Calculations on a pair made of a H interstitial defect and a C atom occupying an O lattice site in o-hafnium oxide [Pca21, no. 29] (charge +3, at a 3-fold site of O, C1 symmetry, local vibrational mode: the 3rd highest of 5, a bend or wag of H across its bond to C) with RPBE at r²SCAN's lattice yield a mode frequency (harmonic) of 1168 1/cm.

With r²SCAN+rVV10, we obtain for the band of the antisymmetric Mo-Cl stretch of Cl bonded to Mo (the higher in wavenumber of 2 such; one mode per cell) at the reacting site before the step O-MoCl4* + AlEt3 → O-MoEtCl3* + AlEt2Cl (earlier: MoCl5 binds at O-H and loses Cl as HCl) on alpha-cristobalite SiO2 (101) surface carrying 4.9 × 10¹⁴ single silanols/cm² (cell covering 1.6 square nanometres) (remark: such values missed their lab check in r2SCAN+rVV10) a harmonic normal-mode frequency of 434 1/cm.

With DFT-PBEsol, we obtain for the band of the symmetric N-H stretch of NH2 bonded to Hf (the higher in wavenumber of 2 such; one mode per cell) at the reacting site before the step N-HfCl(NH2)2* + NH3 → N-Hf(NH2)3* + HCl (earlier: HfCl4 binds at N-H and loses Cl as HCl, then NH3 replaces the grafted group's Cl with NH2, releasing HCl (twice)) on β-Si3N4(0001) covered with NH2 (6.0 nm⁻²) and NH (6.0 nm⁻²) (cell covering 1.5 square nanometres) (remark: such values missed their lab check in r2SCAN+rVV10) a harmonic normal-mode frequency of 3403 1/cm.

With RPBE at r²SCAN's lattice, we obtain for a pair made of a Si atom occupying an Al lattice site and a B atom occupying an Al lattice site in w-aluminum nitride (charge -1, C1 symmetry, local vibrational mode: the highest of 4, mainly a stretch of N-Si) a mode frequency (harmonic) of 958 1/cm.